Calculated properties

| compound | space group | functional | a-axis plasma energy ħω_p [eV] | plasma frequency for light polarized along b [eV] | plasma energy along the c direction [eV] | free-carrier plasma frequency along the direction where it is highest [eV] |
|---|---|---|---|---|---|---|
| Li₂RhCu | #47 | r2SCAN+rVV10 | 5.96 | 2.85 | 7.06 | 7.06 |
| Zr₂RhCu | #11 | r2SCAN+rVV10 | 3.13 | 2.83 | 2.99 | 3.14 |